NiAl (space group Pmmn) by r2SCAN → density of states within about 0.2 eV of the Fermi level 0.470 states/eV per atom, mean Fermi velocity 5.243 10⁵ m/s, Drude plasma energy (mean over directions) 5.688 eV, resistivity times mean free path, ρλ (mean over directions) 9.151 10⁻¹⁶ Ω m²
WC-type MoN, strained +1.2% in shear between [11-20] and [0001] by HSE06 → density of states within about 0.2 eV of the Fermi level 0.440 states/eV per atom, mean Fermi velocity 7.705 10⁵ m/s, energy relative to the unstrained cell 0.645 meV/atom, shear stress 1.835 GPa
CoGe (space group Pnma) by PBEsol → density of states within about 0.2 eV of the Fermi level 0.812 states/eV per atom
Mg4RhCu3 (space group P4/mmm) by PBEsol → density of states within about 0.2 eV of the Fermi level 0.427 states/eV per atom
Ta2W3 (space group R-3m) by HSE06 → density of states within about 0.2 eV of the Fermi level 0.488 states/eV per atom
L12 TiIr3 (space group Pm-3m), P = 5 GPa by OFR2 → density of states within about 0.2 eV of the Fermi level 0.667 states/eV per atom, mean Fermi velocity 4.861 10⁵ m/s
TiZn6Rh (space group Fm-3m) by PBEsol+SOC (remark: doubtful) → density of states within about 0.2 eV of the Fermi level 0.698 states/eV per atom
NbVAu2 (space group P4/mmm), -0.75% equibiaxial strain in (110) by HSE03 → density of states within about 0.2 eV of the Fermi level 0.696 states/eV per atom, mean Fermi velocity 4.218 10⁵ m/s, energy relative to the unstrained cell -0.323 meV/atom, mean in-plane stress, positive in tension -1.017 GPa
Ti2Si (space group Immm), lattice fixed to that of Ti2Ga by LDA → density of states within about 0.2 eV of the Fermi level 0.806 states/eV per atom, mean Fermi velocity 3.096 10⁵ m/s
LaCoP (space group I41md), +1.6% biaxial strain in the (001) plane, other dimensions held by r2SCAN+SOC → density of states within about 0.2 eV of the Fermi level 1.038 states/eV per atom, energy relative to the unstrained cell 7.654 meV/atom, mean in-plane stress, positive in tension 3.869 GPa
SiGe4C (space group P3m1), at 6 GPa by LDA → density of states within about 0.2 eV of the Fermi level 0.097 states/eV per atom
ZrPdGa (space group P-6m2) by r2SCAN (remark: doubtful) → density of states within about 0.2 eV of the Fermi level 0.650 states/eV per atom